[r2SCAN+rVV10] α-cristobalite SiO2(101) with 4.9 single silanols per nm², reaction O-SiCl3* + H2O + pyridine → O-SiCl2(OH)* + pyridine·HCl (co-reactant's ligand exchange; following O-H* + SiCl4 → O-SiCl3* + HCl; the grafted Si is bonded to one O of the surface), 1.63 nm² cell (remark: the saddle covers only a later part of the step): zero-point correction to the activation barrier (from the adsorbed state) = 0.01 eV, zero-point correction to the transition-state energy (relative to the separated reactants) = 0.17 eV
[r2SCAN+rVV10] Ge(100)-2×1 covered by SH and H (one each per dimer), same-side SH arrangement along the dimer row, reaction S-H* + InMe3 → S-InMe2* + CH4 (first ligand exchange), in-plane supercell area 1.28 nm²: zero-point correction to the activation barrier (from the adsorbed state) = -0.06 eV, zero-point correction to the transition-state energy (relative to the separated reactants) = 0.00 eV, zero-point correction to the adsorption energy before reaction = 0.05 eV, zero-point correction to the reaction energy (from the separated reactants to the separated products) = 0.11 eV
[r2SCAN+rVV10] a-Si3N4 with coverages of 4.3 nm⁻² for F and 4.3 nm⁻² for NH, etch step (*N)2(*NH)SiF + H2O(g) → (*N)2SiF(OH)···*NH2 (H2O adding across the Si-N back bond (to *NH)), Si site, starting neighbours F 1.59 Å, N 1.69 Å, N 1.80 Å, N 1.84 Å, 1.16 nm² surface cell (remark: one patch of a glass that a learned potential made; one site of one small amorphous model; the surface is metastable, as it has a lower form): zero-point correction to the activation barrier (from the adsorbed state) = -0.07 eV, zero-point correction to the transition-state energy (relative to the separated reactants) = 0.03 eV, zero-point correction to the adsorption energy before reaction = 0.1 eV